Calculated properties

Q: What does rev-vdW-DF2 on r2SCAN+rVV10 geometries give for the reaction Al-O + NH3 → Al-NH2 + H-O of one molecule with one Al-O bond in LaAlO3 glass (minimum from a search over such bonds) (remark: the same calculation in r2SCAN+rVV10 missed its lab check on reaction energies; a learned potential made the glass; the search is unsure in glasses with a metal)?
A: The ΔE_r with respect to the isolated gas molecule and the empty glass host (exothermic if < 0) is 0.15 eV.

Task: estimate the r²SCAN result for an O atom (bonded to 4 In; 2.86 Å from the defect) at interstitial H (charge +1; as a hydroxyl; nearest metals Zn at 2.2 Å, In at 2.6 Å, In at 2.7 Å, In at 2.7 Å and In at 2.9 Å) in non-crystalline In-Zn oxide of metal composition In:Zn = 1:1 (remark: such values missed their lab check; a learned potential made the glass).
Answer: C_Q(¹⁷O) -2.61 MHz and EFG tensor asymmetry 0.61